Compound  Space group  Case  Functional  Result  experiment
Sr2Au3Ga  Pmm2  Si substituting for Ga, 1 in 4  r2SCAN meta-GGA  unit-cell edge length a 4.071 Å; b-axis length 4.618 Å; lattice constant c 8.013 Å; avg. dopant–NN distance (3 neighbors) 2.484 Å; change in average atomic volume -0.381 %  -
BaCaGe  Pnma  bismuth substituting for calcium, 1 in 8  r2SCAN meta-GGA  unit-cell edge length a 8.468 Å; b-axis length 5.000 Å; lattice constant c 9.497 Å; avg. dopant–NN distance (4 neighbors) 3.148 Å; change in average atomic volume 0.472 %  -
Co2AlSi2  P-3m1  Mo substituting for Co, 8.33% Mo  r2SCAN meta-GGA  unit-cell edge length a 3.928 Å; lattice constant c 4.641 Å; avg. dopant–NN distance (11 neighbors) 2.577 Å; change in average atomic volume 3.077 %  -
Ag2Cr2SnS6  C2/m  -  r2SCAN meta-GGA  unit-cell edge length a 6.200 Å; b-axis length 10.80 Å; lattice constant c 7.646 Å; volumetric mass density 4.263 g cm⁻³; average nearest-neighbor distance ⟨dNN⟩ 2.383 Å; β angle of the conventional unit cell 106.4 deg  -
CdO  P3m1  indium substituting for cadmium (site 2 of 6), 1 in 24  r2SCAN meta-GGA  unit-cell edge length a 3.618 Å; lattice constant c 17.26 Å; avg. dopant–NN distance (4 neighbors) 2.085 Å; change in average atomic volume 0.063 %  -
D022 HfGa3  I4/mmm  -  r2SCAN meta-GGA  unit-cell edge length a 3.857 Å; lattice constant c 9.028 Å  a = 3.88 Å (TiAl3 type (DO22))
CV2  P-3m1  rhenium substituting for vanadium, 1 in 18  r2SCAN meta-GGA  unit-cell edge length a 2.885 Å; lattice constant c 4.494 Å; avg. dopant–NN distance (3 neighbors) 2.058 Å; change in average atomic volume 0.427 %  -
FeAsO4  C2  cobalt substituting for iron, 1 in 4  DFT (PBEsol)  unit-cell edge length a 7.366 Å; b-axis length 7.889 Å; lattice constant c 5.208 Å; avg. dopant–NN distance (4 neighbors) 1.835 Å; change in average atomic volume -2.330 %  -
ZrTiTe4  P2/m  Ga substituting for Ti, 1 in 4  r2SCAN+rVV10  unit-cell edge length a 6.626 Å; b-axis length 3.916 Å; lattice constant c 6.801 Å; avg. dopant–NN distance (6 neighbors) 2.847 Å; change in average atomic volume 1.165 %  -
In3Ga2N5  Imm2  -  r2SCAN meta-GGA  unit-cell edge length a 3.374 Å; b-axis length 16.93 Å; lattice constant c 4.825 Å  -
Cu2GaAl3  P-4m2  gold substituting for copper, 1 in 8  r2SCAN meta-GGA  unit-cell edge length a 4.075 Å; lattice constant c 5.774 Å; avg. dopant–NN distance (8 neighbors) 2.590 Å; change in average atomic volume 2.100 %  -
Ga2Al2As3Sb  Cm  Si substituting for Sb (site 2 of 2), 1 in 6  r2SCAN meta-GGA  unit-cell edge length a 7.039 Å; b-axis length 4.065 Å; lattice constant c 26.91 Å; avg. dopant–NN distance (4 neighbors) 2.392 Å; change in average atomic volume -1.312 %  -
CaSn2O4  Imma  arsenic substituting for tin (2-fold site), 8.33% As  HSE06 hybrid DFT  unit-cell edge length a 6.194 Å; b-axis length 7.604 Å; lattice constant c 9.279 Å; avg. dopant–NN distance (2 neighbors) 1.812 Å; change in average atomic volume 1.148 %  -
Au5Cu2InSn8  P-1  -  r2SCAN meta-GGA  unit-cell edge length a 4.353 Å; b-axis length 7.627 Å; lattice constant c 11.69 Å  -
NbW2  Fd-3m  scandium substituting for niobium, 1 in 8  r2SCAN meta-GGA  unit-cell edge length a 7.498 Å; avg. dopant–NN distance (16 neighbors) 3.143 Å; change in average atomic volume 0.538 %  -
TaNb2MoC2  P3m1  -  r2SCAN meta-GGA  unit-cell edge length a 3.112 Å; lattice constant c 9.738 Å  -
TiO2  P3121  chlorine substituting for oxygen, 1 in 18  DFT (PBEsol)  unit-cell edge length a 5.764 Å; lattice constant c 6.328 Å; avg. dopant–NN distance (2 neighbors) 2.361 Å; change in average atomic volume 2.226 %  -
Ga5Al3TeSe7  P3m1  antimony substituting for selenium (site 4 of 7), 14.3% Sb  r2SCAN+D3(BJ)  unit-cell edge length a 3.781 Å; lattice constant c 33.30 Å; avg. dopant–NN distance (3 neighbors) 2.725 Å; change in average atomic volume 1.521 %  -
HgGaSbTe  R3m  -  r2SCAN meta-GGA  unit-cell edge length a 4.453 Å; lattice constant c 22.31 Å  -
YS2  C2/m  -  r2SCAN meta-GGA  unit-cell edge length a 8.835 Å; b-axis length 4.282 Å; lattice constant c 7.324 Å  -
paramontroseite VO2  Pnma  Pt substituting for V, 1 in 8  DFT (PBEsol)  unit-cell edge length a 9.310 Å; b-axis length 2.852 Å; lattice constant c 4.814 Å; avg. dopant–NN distance (6 neighbors) 2.000 Å; change in average atomic volume 2.286 %  -
LiNbO3-type ZnGeO3  R3c  -  r2SCAN meta-GGA  unit-cell edge length a 5.025 Å; lattice constant c 13.07 Å  -
ThRhSb  F-43m  -  r2SCAN meta-GGA  unit-cell edge length a 6.704 Å; volumetric mass density 10.07 g cm⁻³; average nearest-neighbor distance ⟨dNN⟩ 2.903 Å; minimum distance between any two atoms 2.903 Å  a = 6.663 Å (MgAgAs type)
C15 LaRh2  Fd-3m  platinum substituting for rhodium, 1 in 16  r2SCAN meta-GGA  unit-cell edge length a 7.661 Å; avg. dopant–NN distance (6 neighbors) 2.717 Å; change in average atomic volume 0.388 %  -
K3NaZn2Sn2  Pm  calcium substituting for potassium (site 3 of 3), 1 in 12  r2SCAN meta-GGA  unit-cell edge length a 6.563 Å; b-axis length 5.965 Å; lattice constant c 6.836 Å; avg. dopant–NN distance (14 neighbors) 3.764 Å; change in average atomic volume -2.341 %  -
Ni2Si  Pmmn  -  r2SCAN meta-GGA  unit-cell edge length a 2.705 Å; b-axis length 3.749 Å; lattice constant c 6.378 Å; volumetric mass density 7.469 g cm⁻³; average nearest-neighbor distance ⟨dNN⟩ 2.266 Å; minimum distance between any two atoms 2.254 Å  Ni2Si (orthorhombic, Pnma): density 7.23 g/cm³
Cu2InFeSe4  I-42m  Ag substituting for Cu, 1 in 8  r2SCAN meta-GGA  unit-cell edge length a 5.734 Å; lattice constant c 11.31 Å; avg. dopant–NN distance (4 neighbors) 2.602 Å; change in average atomic volume 1.607 %  -
A15 W  -  substitutional lutetium impurity (12-fold site), 1 in 32  r2SCAN meta-GGA  unit-cell edge length a 5.074 Å; avg. dopant–NN distance (12 neighbors) 2.901 Å; change in average atomic volume 1.282 %  -
CoNi3Si8  Fmmm  -  r2SCAN meta-GGA  unit-cell edge length a 7.556 Å; b-axis length 7.556 Å; lattice constant c 10.70 Å  -
KAgF3  I4/mcm  -  DFT (PBEsol)  unit-cell edge length a 6.112 Å; lattice constant c 8.594 Å; volumetric mass density 4.220 g cm⁻³; average nearest-neighbor distance ⟨dNN⟩ 2.331 Å; mean interatomic distance between potassium and its 12 nearest neighbouring atoms 3.050 Å  -
MgIn2HfO6  R3  -  r2SCAN meta-GGA  unit-cell edge length a 5.390 Å; lattice constant c 14.41 Å  -
Ruddlesden-Popper Ba2ZrO4  -  cerium substituting for barium, 1 in 10  DFT (PBEsol)  unit-cell edge length a 4.182 Å; lattice constant c 13.12 Å; avg. dopant–NN distance (9 neighbors) 2.706 Å; change in average atomic volume -1.023 %  -